[optB88-vdW//r²SCAN+rVV10] aminated monoclinic HfO2(001), with 3.8 bridging NH2 and 3.8 bridging OH per nm², reaction O-H* + HfCl4 → O-HfCl3* + HCl at a full inhibitor layer of butanethiol (bound by BuSH + NH2* → C4H9S* + NH3; 3.8 per nm²), less one molecule per cell,, 1.06 nm² cell (remark: not checked against measurements; the slab has a lower form): reaction energy from the separated reactants to the separated products = -0.32 eV